Simulation summary

HSE gives Zr2InN (R3m) a calculated VBM–CBM gap of 0.00 eV.
PET-OMAD-S (machine-learned potential) gives HfNbN (Cmmm) a formation energy per atom of -1.20 eV/atom.
mBEEF gives Sr2Cr3As2O2 (I-4m2) a magnetization M of 0.36 Bohr magnetons per atom.
r²SCAN predicts that Cs2HgSnS4 (C2) has a minimum optical phonon frequency ω_min at the Γ point (imaginary modes negative) of 34.15 1/cm, an orientationally averaged electronic relative permittivity εr,∞ of 4.470 and a static refractive index n(0) averaged over directions of 2.114.
HSE predicts that Zr3AuGa5 (P-62m) has a density of electronic states g(E) within roughly 0.2 eV on either side of the Fermi level of 0.673 states/eV per atom.
HSE gives CsK2InCl4 (P2/m) a calculated VBM–CBM gap of 4.35 eV.
GGA-PBEsol gives SiGe3O8 (P-4) ((001) in-plane biaxial strain of -1.2%) a volume of 15.5 Å3/atom.
MACE-MPA-0 (machine-learned potential) gives Y2ZrAs3 (I4/mmm) (remark: without LO-TO splitting) a highest phonon wavenumber at q = 0 (without LO–TO splitting) of 209 1/cm.
r²SCAN predicts that MgTiPd2 (Fm-3m) (cell parameters taken from MgHfPd2) has a minimum optical phonon frequency ω_min at the Γ point (imaginary modes negative) of 71.09 1/cm.
GGA-PBEsol predicts that Pb2AlTaO6 (Fm-3m) (pressurized to 3 GPa) has a volume of 11.8 Å3/atom.
vdW-DF2 gives LaCuOTe (P4/nmm) a formation energy per atom of -2.05 eV/atom.
HSE gives MgGa2Se4 (magnesium gallium selenide) (Fd-3m) a minimum optical phonon frequency ω_min at the Γ point (imaginary modes negative) of 56.40 1/cm.
rMS-RPBEl predicts that Ti6IrSb (Pm-3) has a volume of 16.6 Å3/atom.
SCAN gives Cd2AsAt (I-42d) a formation energy per atom of -0.38 eV/atom.
RPA@PBEsol predicts that CoNi3 (I4/mmm) (remark: doubtful: it includes the strain energy of another functional's geometry) has a formation energy per atom of 0.00 eV/atom.
PBEsol+SOC predicts that Zr2MnZn3 (R-3m) has a density of electronic states g(E) within roughly 0.4 eV on either side of the Fermi level of 0.772 states/eV per atom, a largest on-site spin moment of 2.577 μ_B and a maximum absolute site-resolved orbital moment m_orb of 0.013 μ_B.